amorphous form of InGaZnO4, Ga atom (bonded to 4 O; 3.96 Å from the defect) at an O vacancy holding two H (charge +2; as one H on metal and a hydroxyl; the missing O was bonded to 2 Ga and 1 Zn; nearest metals Ga at 2.0 Å, Zn at 2.1 Å, Ga at 2.5 Å, Ga at 3.1 Å and In at 3.4 Å) by LAK on r2SCAN geometries (remark: such values missed their lab check; a learned potential made the glass; the sign means little, as η is near 1) → C_Q (e²qQ/h) of ⁷¹Ga 7.1 MHz